m-ZrO₂, Nb replacing Zr, charge -1, spin 1, about C1 symmetry, nucleus: Zr with 7 O at 2.07 to 2.26 Å, 3.43 Å from the atom with the most spin by r²SCAN on HSE06 geometries (remark: hardly checked against measurements for such a metal; the isotropic part is numerically unsure by about 3 MHz; the isotropic part lacks core polarization; in a test radical the isotropic part was over 25% off the all-electron value) -> isotropic hyperfine parameter a for zirconium-91 -2.88 MHz
HfZrO₄ (Pc, no. 7), Rh replacing Hf, polar orthorhombic phase, Hf and Zr in alternate (001) planes, charge +1, spin 1, about C1 symmetry, nucleus: Zr with 7 O at 2.03 to 2.33 Å, 3.4 Å from the atom with the most spin by DD-PBE0 on HSE06 geometries (remark: hardly checked against measurements for such a metal; the isotropic part is numerically unsure by about 3 MHz; the isotropic part lacks core polarization) -> isotropic hyperfine parameter a for zirconium-91 -5.50 MHz
ZrSiO4 (I41/amd), interstitial H next to interstitial H, charge +1, spin 1/2, about C1 symmetry, nucleus: Zr with 8 O at 2.16 to 2.49 Å, with the most spin by PBEsol on HSE06 geometries (remark: hardly checked against measurements for such a metal; this charge is never the stable one; much of the isotropic part may be the PAW potential's error; the isotropic part is numerically unsure by about 3 MHz; the orbital term is left out, and may be large; the isotropic part lacks core polarization) -> isotropic hyperfine parameter a for zirconium-91 94.0 MHz